AlN(0001), with NH2 on three in four of the top Al atoms and NH3 on the rest, carrying the product of Ru(tmm)(CO)3 → Ru(tmm)(CO)2* + CO, reaction Ru(tmm)(CO)2* + H2 → RuH(CO)2(tmm·H)* (and then RuC6H8O2 leaves to the gas), 1.00 nm² supercell by optB88-vdW//r²SCAN+rVV10 (remark: not checked against measurements; the polar slab has an unscreened field; the precursor's own reaction is doubtful) => adsorbed-product state energy with respect to the isolated reactants (with annealing of the surface) -0.54 eV, reaction energy from the separated reactants to the separated products, with the surface annealed 0.19 eV, desorption energy of the gaseous by-product 0.73 eV